At the DFT (r2SCAN) level, the barium bismuth oxide BaBi<sub>2</sub>O<sub>5</sub> (Cmcm) (remark: has imaginary modes) shows a most negative vibrational frequency of the lattice of -452 cm-1.

At the DFT (r2SCAN) level, GeF<sub>3</sub> (Fm-3m) (remark: has imaginary modes) shows a most negative vibrational frequency of the lattice of -91 cm-1, a high-frequency edge of the phonon DOS of 658 cm-1 and a highest longitudinal-optic mode frequency at the Brillouin zone centre of 644 cm-1.

At the DFT (r2SCAN) level, Y3AsO6 (Cmc21) (remark: has imaginary modes) shows a most negative vibrational frequency of the lattice of -92 cm-1, a high-frequency edge of the phonon DOS of 732 cm-1 and a highest longitudinal-optic mode frequency at the Brillouin zone centre of 728 cm-1.

At the r²SCAN+U level, mullite-type Bi<sub>2</sub>Fe<sub>2</sub>Ga<sub>2</sub>O<sub>9</sub> (remark: has imaginary modes) shows a most negative vibrational frequency of the lattice of -33 cm-1, a high-frequency edge of the phonon DOS of 877 cm-1 and a highest longitudinal-optic mode frequency at the Brillouin zone centre of 877 cm-1.

At the DFT (r2SCAN) level, NbRhP (Pnma) (remark: has imaginary modes) shows a most negative vibrational frequency of the lattice of -39 cm-1 and a high-frequency edge of the phonon DOS of 394 cm-1.

At the DFT (r2SCAN) level, WO3 (Pnma) (remark: has imaginary modes) shows a most negative vibrational frequency of the lattice of -283 cm-1 and a high-frequency edge of the phonon DOS of 1063 cm-1.

At the r²SCAN+rVV10 level, Sb<sub>2</sub>AsS<sub>2</sub> (C2/m) (remark: has imaginary modes) shows a most negative vibrational frequency of the lattice of -20 cm-1, a high-frequency edge of the phonon DOS of 354 cm-1 and a highest longitudinal-optic mode frequency at the Brillouin zone centre of 343 cm-1.

At the DFT (r2SCAN) level, titanyl sulfate (Pnma) (remark: has imaginary modes) shows a most negative vibrational frequency of the lattice of -87 cm-1, a high-frequency edge of the phonon DOS of 1284 cm-1 and a highest longitudinal-optic mode frequency at the Brillouin zone centre of 1283 cm-1.

According to DFT (r2SCAN), the calcium copper scandium selenide CaCuScSe<sub>3</sub> (Cmcm) (remark: has imaginary modes) has a most negative vibrational frequency of the lattice of -21 cm-1, a high-frequency edge of the phonon DOS of 283 cm-1 and a highest longitudinal-optic mode frequency at the Brillouin zone centre of 283 cm-1.

At the DFT (r2SCAN) level, Ca3InAs2N (Immm) (remark: has imaginary modes) shows a most negative vibrational frequency of the lattice of -38 cm-1.

According to DFT (r2SCAN), the calcium yttrium gallium oxide CaYGa<sub>3</sub>O<sub>7</sub> (Cmm2) (remark: has imaginary modes) has a most negative vibrational frequency of the lattice of -76 cm-1, a high-frequency edge of the phonon DOS of 819 cm-1 and a highest longitudinal-optic mode frequency at the Brillouin zone centre of 819 cm-1.

At the DFT (r2SCAN) level, indium monoselenide (I4/mmm) (remark: has imaginary modes) shows a most negative vibrational frequency of the lattice of -48 cm-1.

At the DFT (r2SCAN) level, Cd<sub>5</sub>(BO<sub>3</sub>)<sub>3</sub>Cl (Cm) (remark: has imaginary modes) shows a most negative vibrational frequency of the lattice of -40 cm-1, a high-frequency edge of the phonon DOS of 1345 cm-1 and a highest longitudinal-optic mode frequency at the Brillouin zone centre of 1339 cm-1.

According to DFT (r2SCAN), CaZr2F10 (C2/c) (remark: has imaginary modes) has a most negative vibrational frequency of the lattice of -22 cm-1, a high-frequency edge of the phonon DOS of 643 cm-1 and a highest longitudinal-optic mode frequency at the Brillouin zone centre of 643 cm-1.

According to DFT (r2SCAN), Na2BaTi2Si4O14 (Ima2) (remark: has imaginary modes) has a most negative vibrational frequency of the lattice of -81 cm-1, a high-frequency edge of the phonon DOS of 1235 cm-1 and a highest longitudinal-optic mode frequency at the Brillouin zone centre of 1235 cm-1.

At the r²SCAN+rVV10 level, SrGeAs2 (I-42d) (remark: has imaginary modes) shows a most negative vibrational frequency of the lattice of -47 cm-1, a high-frequency edge of the phonon DOS of 298 cm-1 and a highest longitudinal-optic mode frequency at the Brillouin zone centre of 298 cm-1.

According to r²SCAN+U, the calcium tin vanadium oxide CaSnVO<sub>5</sub> (C2/c) (remark: has imaginary modes) has a most negative vibrational frequency of the lattice of -51 cm-1, a high-frequency edge of the phonon DOS of 840 cm-1 and a highest longitudinal-optic mode frequency at the Brillouin zone centre of 828 cm-1.

At the r²SCAN+U level, Sr<sub>3</sub>VSi<sub>2</sub>O<sub>8</sub> (P-3m1) (remark: has imaginary modes) shows a most negative vibrational frequency of the lattice of -71 cm-1, a high-frequency edge of the phonon DOS of 1120 cm-1 and a highest longitudinal-optic mode frequency at the Brillouin zone centre of 1114 cm-1.

According to r²SCAN+rVV10, BiCu3O2(SeO3)2Cl (Pmmn) (remark: has imaginary modes) has a most negative vibrational frequency of the lattice of -25 cm-1 and a high-frequency edge of the phonon DOS of 835 cm-1.

According to DFT (r2SCAN), AgSeF5 (Cc) (remark: has imaginary modes) has a most negative vibrational frequency of the lattice of -14 cm-1, a high-frequency edge of the phonon DOS of 686 cm-1 and a highest longitudinal-optic mode frequency at the Brillouin zone centre of 686 cm-1.

At the r²SCAN+U level, Y2VO5 (P212121) (remark: has imaginary modes) shows a most negative vibrational frequency of the lattice of -53 cm-1, a high-frequency edge of the phonon DOS of 794 cm-1 and a highest longitudinal-optic mode frequency at the Brillouin zone centre of 786 cm-1.

At the r²SCAN+rVV10 level, ammonium hexafluorosilicate (P6<sub>3</sub>mc) (remark: has imaginary modes) shows a most negative vibrational frequency of the lattice of -187 cm-1, a high-frequency edge of the phonon DOS of 3524 cm-1 and a highest longitudinal-optic mode frequency at the Brillouin zone centre of 3524 cm-1.

At the r²SCAN+rVV10 level, CaYAgTeSe2 (Cmcm) (remark: has imaginary modes) shows a most negative vibrational frequency of the lattice of -12 cm-1, a high-frequency edge of the phonon DOS of 223 cm-1 and a highest longitudinal-optic mode frequency at the Brillouin zone centre of 223 cm-1.

At the r²SCAN+rVV10 level, strontium tetrachloroaluminate (I4<sub>1</sub>/acd) (remark: has imaginary modes) shows a most negative vibrational frequency of the lattice of -21 cm-1 and a high-frequency edge of the phonon DOS of 548 cm-1.

According to r²SCAN+U, the rubidium lithium titanium fluoride Rb<sub>2</sub>LiTiF<sub>6</sub> (Immm) (remark: has imaginary modes) has a most negative vibrational frequency of the lattice of -223 cm-1, a high-frequency edge of the phonon DOS of 560 cm-1 and a highest longitudinal-optic mode frequency at the Brillouin zone centre of 560 cm-1.

According to DFT (r2SCAN), the strontium copper fluoride SrCuF<sub>6</sub> (R-3m) (remark: has imaginary modes) has a most negative vibrational frequency of the lattice of -88 cm-1.

According to r²SCAN+rVV10, intermetallic Mg<sub>2</sub>ZnBi<sub>2</sub> (P3m1) (remark: has imaginary modes) has a most negative vibrational frequency of the lattice of -11 cm-1.

According to r²SCAN+rVV10, Pb<sub>2</sub>(HF<sub>2</sub>)(PF<sub>6</sub>)F<sub>2</sub> (P-1) (remark: has imaginary modes) has a most negative vibrational frequency of the lattice of -23 cm-1, a high-frequency edge of the phonon DOS of 1622 cm-1 and a highest longitudinal-optic mode frequency at the Brillouin zone centre of 1622 cm-1.

At the DFT (r2SCAN) level, ordered Hf<sub>0.75</sub>Ti<sub>0.25</sub>O<sub>2</sub> (I-42m) (remark: has imaginary modes) shows a most negative vibrational frequency of the lattice of -23 cm-1, a high-frequency edge of the phonon DOS of 798 cm-1 and a highest longitudinal-optic mode frequency at the Brillouin zone centre of 792 cm-1.

According to DFT (r2SCAN), the calcium lanthanum tantalum nitride CaLa<sub>2</sub>Ta<sub>2</sub>N<sub>6</sub> (I4/mmm) (remark: has imaginary modes) has a most negative vibrational frequency of the lattice of -32 cm-1, a high-frequency edge of the phonon DOS of 929 cm-1 and a highest longitudinal-optic mode frequency at the Brillouin zone centre of 832 cm-1.

According to DFT (r2SCAN), the calcium titanium oxide Ca<sub>2</sub>Ti<sub>3</sub>O<sub>8</sub> (P6<sub>3</sub>mc) (remark: has imaginary modes) has a most negative vibrational frequency of the lattice of -105 cm-1, a high-frequency edge of the phonon DOS of 731 cm-1 and a highest longitudinal-optic mode frequency at the Brillouin zone centre of 731 cm-1.

At the r²SCAN+U level, the nickel titanium fluoride NiTiF<sub>6</sub> (Fm-3m) (remark: has imaginary modes) shows a most negative vibrational frequency of the lattice of -49 cm-1, a high-frequency edge of the phonon DOS of 735 cm-1 and a highest longitudinal-optic mode frequency at the Brillouin zone centre of 728 cm-1.